Q: What does PBE+D3(BJ) give for SnW3Se6Te2 (space group Pm)?
A: The ΔE<sub>f</sub> is -0.20 eV atom⁻¹.

Q: What does DFT-r2SCAN give for Cu<sub>2</sub>InScO<sub>4</sub> (space group #164)?
A: The ΔE<sub>f</sub> is -1.96 eV atom⁻¹.

Task: estimate the RPBE result for InP (space group #187).
Answer: ΔE<sub>f</sub> 0.18 eV atom⁻¹
In experiments on InP (F-43m), the formation enthalpy is -88.7 kJ/mol, or -0.46 eV/atom (298 K).

Q: What does r2SCAN+D3(BJ) give for Ga<sub>4</sub>Se<sub>3</sub>S (space group #156)?
A: The ΔE<sub>f</sub> is -0.71 eV atom⁻¹.